DFT results

revPBE gives tetragonal hafnium silicide Hf₃Si₂ (space group P4/mbm) a cell volume per atom of 18.4 Å3/atom.